Task: estimate the B2GP-PLYP-D3(BJ)//ωB97X-D3(BJ) result for the gas-phase DEA reaction HfOBr + e⁻ → HfO + Br⁻ (remark: not checked against measurements).
Answer: thermochemical onset at 0 K 0.41 eV

Q: What does r²SCAN + transition-state theory with a kT/h prefactor give for a Si dangling bond (backed by three O) near the interface of SiO2 on Si0.75Ge0.25(001) strained to Si (3.6 Å into the amorphous SiO2 from interface 2, total charge 0, reaction: Si-H + H′2 → Si-H′ + HH′) (remark: one path at one site in one model; the same calculation in HSE06 missed its lab check)?
A: The log10(k_forward [s⁻¹]), ZPE included, at 125 °C is -16.5, the log10(k_forward [s⁻¹]), ZPE included, at 400 °C is -4.3, the log10 of the ZPE-corrected reverse rate constant in s⁻¹ at 125 °C is -21.1 and the log10 of the ZPE-corrected reverse rate constant in s⁻¹ at 400 °C is -7.0.

Task: estimate the LAK on r²SCAN geometries result for an O atom (bonded to 4 In; 2.96 Å from the defect) at interstitial H (charge -1; as H on metal; nearest metals Ga at 1.8 Å, In at 1.8 Å, Zn at 2.9 Å, In at 3.0 Å and In at 3.3 Å) in amorphous In-Ga-Zn-O (In:Ga:Zn = 3:1:2) (remark: such values missed their lab check; a learned potential made the glass; usually not the lowest form at this charge).
Answer: ¹⁷O C_Q 1.23 MHz

Q: What does scalar-relativistic r²SCAN give for the helium–mercury neutral-atom pair in isolation (most stable electronic state found)?
A: The energy of the next electron configuration found above the lowest at 0.35 Å separation is 0.21 eV, the energy of the next electron configuration found above the lowest at 0.4 Å separation is 0.06 eV, the energy of the next electron configuration found above the lowest at 0.45 Å separation is 0.02 eV, the energy of the next electron configuration found above the lowest at 0.5 Å separation is 0.05 eV, the energy of the next electron configuration found above the lowest at 0.6 Å separation is 0.09 eV and the energy of the next electron configuration found above the lowest at 0.7 Å separation is 0.19 eV.